Within DFT-r2SCAN, SnV2 (space group Cmcm, #63) (on the lattice of V2Al) is found to have a density of states within about 0.2 eV of the Fermi level of 0.553 states/eV per atom.

FePd (space group Pm-3m, #221) was studied in DFT-PBEsol (remark: not the ground state), where its density of states within about 0.2 eV of the Fermi level equals 1.436 states/eV per atom, its mean Fermi velocity equals 2.734 10⁵ m/s, its spin polarisation near the Fermi level equals -86.51 % and its largest spin moment on one atom equals 3.079 μB. Experimentally, FePd (CuAuI type, P4/mmm) has an ordered moment of 2.85 μB (for Fe).

Within PBEsol+D3(BJ), SnCd2S2Se (space group I4mm) is found to have a density of states within about 0.2 eV of the Fermi level of 0.169 states/eV per atom.

AuAg2S2 (space group I4/mmm) was studied in rev-vdW-DF2, where its density of states within about 0.2 eV of the Fermi level equals 0.211 states/eV per atom.

Cu8Ta (space group I4/mmm, #139) (on the lattice of TaCo8) was studied in DFT-r2SCAN, where its density of states within about 0.2 eV of the Fermi level equals 0.505 states/eV per atom.

GeNb7 (space group Pm-3, #200) was studied in r²SCAN+rVV10, where its density of states within about 0.2 eV of the Fermi level equals 0.787 states/eV per atom.

Within rev-vdW-DF2, HfPt2S2Se4 (space group P-3m1, #164) (on the lattice of TiPt2S2Se4) is found to have a density of states within about 0.2 eV of the Fermi level of 0.151 states/eV per atom.

Within DFT (LDA), InN2PbTi4 (space group P-6m2, #187) is found to have a density of states within about 0.2 eV of the Fermi level of 0.649 states/eV per atom.

AuB4Mg (space group P6/mmm, #191) was studied in WC, where its density of states within about 0.2 eV of the Fermi level equals 0.302 states/eV per atom.

Within DFT-r2SCAN, AuHfZn4 (space group P6/mmm, #191) (-1.6% uniaxial strain along [0001]) is found to have a density of states within about 0.2 eV of the Fermi level of 0.329 states/eV per atom, an energy relative to the unstrained cell of 2.603 meV/atom and a uniaxial stress, positive in tension of -3.002 GPa.

Na2Nb2S5Se (space group Cm, #8) (on the lattice of Ag2Nb2SeS5) was studied in WC, where its density of states within about 0.2 eV of the Fermi level equals 0.208 states/eV per atom.

AlCoMg2 (space group P6_3/mmc, #194) was studied in TPSS, where its density of states within about 0.2 eV of the Fermi level equals 0.761 states/eV per atom.

Te4Ti3 (space group C2/m, #12) was studied in DFT-r2SCAN, where its density of states within about 0.2 eV of the Fermi level equals 0.844 states/eV per atom.

Within revTPSS, Au5Sn (space group R32, #155) (+4.5% shear strain between [0001] and [1-100]) is found to have a density of states within about 0.2 eV of the Fermi level of 0.272 states/eV per atom and a shear stress of 1.768 GPa.

B4V (space group Immm, #71) (on the lattice of MnB4) was studied in TM, where its density of states within about 0.2 eV of the Fermi level equals 0.293 states/eV per atom.

Cs3In3P2 (space group R-3m) was studied in mTASK, where its density of states within about 0.2 eV of the Fermi level equals 1.101 states/eV per atom.

Au5Cu3 (space group I4mm, #107) (at 2 GPa) was studied in BLYP, where its density of states within about 0.2 eV of the Fermi level equals 0.269 states/eV per atom.

Within WC, PbS2 (space group P4/nmm, #129) is found to have a density of states within about 0.2 eV of the Fermi level of 0.616 states/eV per atom.

MoNbW3 (space group Fmm2, #42) (+2% uniaxial strain along [010]) was studied in DFT-PBEsol, where its density of states within about 0.2 eV of the Fermi level equals 0.456 states/eV per atom and its uniaxial stress, positive in tension equals 6.219 GPa.

CaSi2Zn2 (space group I4/mmm, #139) was studied in revTPSS, where its density of states within about 0.2 eV of the Fermi level equals 0.210 states/eV per atom.

LiMnBi (space group P4/nmm) (on the lattice of LiMnSb) was studied in DFT-r2SCAN, where its density of states within about 0.2 eV of the Fermi level equals 0.359 states/eV per atom, its spin polarisation near the Fermi level equals -62.89 % and its largest spin moment on one atom equals 4.569 μB.

Within rev-vdW-DF2, Se2Ta (space group R-3m, #166) (-0.8% biaxial strain in the (0001) plane) is found to have a density of states within about 0.2 eV of the Fermi level of 0.535 states/eV per atom, a mean Fermi velocity of 5.178 10⁵ m/s, an energy relative to the unstrained cell of 1.324 meV/atom and a mean in-plane stress, positive in tension of -1.138 GPa.

Within v2-sregTM, TaCoNiGa (space group F-43m) is found to have a density of states within about 0.2 eV of the Fermi level of 0.982 states/eV per atom and a mean Fermi velocity of 2.112 10⁵ m/s.

Within OFR2, N3U2 (space group P-3m1, #164) is found to have a density of states within about 0.2 eV of the Fermi level of 0.670 states/eV per atom, a spin polarisation near the Fermi level of 92.43 % and a largest spin moment on one atom of 1.507 μB.

Within DFT (LDA), GePtS2Te2 (space group P-3m1, #164) is found to have a density of states within about 0.2 eV of the Fermi level of 0.594 states/eV per atom.

Within DFT-PBEsol, PtV7 (space group I4/mmm, #139) is found to have a density of states within about 0.2 eV of the Fermi level of 0.722 states/eV per atom.

Within r²SCAN+rVV10, CoPd (space group Pnma) is found to have a density of states within about 0.2 eV of the Fermi level of 0.614 states/eV per atom, a spin polarisation near the Fermi level of -63.89 % and a largest spin moment on one atom of 2.177 μB. When CoPd (phase not stated) is measured, the ordered moment is 2 μB (for Co, neutron diffraction).

Au5In2Sn2 (space group P-3m1) was studied in DFT-HSE06, where its density of states within about 0.2 eV of the Fermi level equals 0.299 states/eV per atom.

AlNbPd2 (space group P4/mmm, #123) was studied in LDA (VWN)+SOC, where its density of states within about 0.2 eV of the Fermi level equals 0.616 states/eV per atom and its mean Fermi velocity equals 4.720 10⁵ m/s.

Within DFT-HSE06, Mo3Co2NiSi3 (space group P3m1) (+1% uniaxial strain along [1-100]) is found to have a density of states within about 0.2 eV of the Fermi level of 0.410 states/eV per atom, an energy relative to the unstrained cell of 0.195 meV/atom and a uniaxial stress, positive in tension of 0.769 GPa.

Si2WZr2 (space group P4/mbm, #127) was studied in DFT (LDA), where its density of states within about 0.2 eV of the Fermi level equals 0.350 states/eV per atom.

Within DFT-HSE06, ZrNb (space group Pmm2) is found to have a density of states within about 0.2 eV of the Fermi level of 1.227 states/eV per atom.